Formula, Case, Method, Remark, Net Ni growth per cycle (400 °C) [atoms/nm²], Net Si growth per cycle (400 °C) [atoms/nm²]
NiSi thermal ALD on Ni/Si-terminated NiSi(111) using Ni(allyl)Cp followed by SiH4, "doses: 10 Pa for 2 s then 100 Pa for 10 s, with 5 s purges", a mean-field microkinetic model on RPBE//rev-vdW-DF2 (worse than guessing on published processes), "this model missed its lab check; the model has no sink for the precursor's carbon, so any that stays limits growth; no growth of NiSi, with solid C favoured; that may be false, as this functional puts deposition too far uphill", 0.00, 0.00